DFT results

Within vdW-DF-cx, a sheet of SnGeSe4 is found to have an ionization potential of 5.81 eV. An isolated sheet of Bi2O2ClBr (strained +1% along both in-plane axes) was studied in DFT-HSE06, where its ionization potential equals 8.11 eV.